First-principles data

DD-PBE0 on HSE06 geometries predicts that Be in an interstitial position complexed with a Mn-for-Ga substitution in wurtzite gallium nitride (charge +2, spin 2, about Cs symmetry, nucleus: Mn with 4 N at 1.93 to 2.21 Å, part of the defect and with the most spin) (remark: not checked against measurements) has a CQ(⁵⁵Mn) of 75.3 MHz.